gaseous Ni(OH)2, name: dihydroxonickel by ωB97M-V without VV10//ωB97X-D3(BJ) -> dipole moment μ 0.01 D
the gas-phase dissociative electron attachment e⁻ + SiMe(NHMe) → SiMe + NHMe⁻ by B2GP-PLYP-D3(BJ)//ωB97X-D3(BJ) (remark: not checked against measurements) -> thermodynamic threshold energy at 0 K 3.92 eV
zinc-blende silicon carbide, B-for-C substitution, global-minimum configuration found for each charge state by DD-r²SCAN (remark: not checked against measurements) -> acceptor ionization energy (0/−1) 0.84 eV, pressure derivative of the (0/-1) level position above the valence-band maximum 3 meV/GPa, pressure derivative of the (0/-1) level depth below the conduction-band minimum -5 meV/GPa; vs lab value: SiC (3C, F-43m): defect level above the valence band 0.735 eV (for B, 300 K, acceptor)
polar orthorhombic (Pca21) ZrO2 with Sc on 6.25% of the cation sites and compensating vacancies on 1.56% of the O sites, (001) film, -3% biaxial strain, one Zr30Sc2O63 SQS by DFT (LDA) (remark: not checked against measurements) -> direction-averaged clamped-strain static permittivity 23.6, static dielectric constant perpendicular to the film plane at constant strain 27.9, direction-averaged optical permittivity 5.46, static dielectric tensor component ε11 at fixed strain, with 1 along the long axis a 19.4, static dielectric constant along b at fixed strain 23.6, static dielectric constant along the polar c axis at fixed strain 27.9
the gas-phase dissociative ionization e⁻ + Co(MeCp)(CO)2 → Co(CO)2 + MeCp⁺ + 2 e⁻ by PBE0-D3(BJ)//ωB97X-D3(BJ) (remark: not checked against measurements; a ground state's spin is unsure) -> thermodynamic threshold energy at 0 K 11.24 eV
gaseous AsH2(SiH3), name: (silyl)arsine by ωB97M-V//ωB97X-D3(BJ) -> As 4p component of the MO emptied upon vertical ionization 68 %, Si 3p component of the MO emptied upon vertical ionization 12 %, As 4s component of the MO emptied upon vertical ionization 10 %, H 1s component of the MO emptied upon vertical ionization 8 %, RMS radius of the orbital vacated by vertical ionization 1.8 angstrom
reaction N2* → 2 N* on Si-terminated TiSi(210) (axes b < c < a) by r²SCAN+rVV10//rev-vdW-DF2 (remark: not checked against measurements) -> reaction energy E_rxn, non-interacting separate adsorbates -1.89 eV
Nb/N co-substituted tetragonal Hf0.5Zr0.5O2 of space group P42/nmc, with Nb on 12.5% of cation sites and N on 6.25% of anion sites, no applied stress, one SQS realization with cell contents Hf14Zr14Nb4O60N4 by r²SCAN+rVV10 -> mean BEC of Nb 5.88 e, mean BEC of Hf 5.42 e, mean BEC of Zr 5.43 e, mean BEC of O -2.71 e, mean BEC of N -3.16 e